Computed values

dissociation of an isolated AsFCl molecule into AsCl and F⁻ upon capture of a free electron by PBE0-D3(BJ)//ωB97X-D3(BJ) (remark: not checked against measurements) → thermochemical onset at 0 K 1.06 eV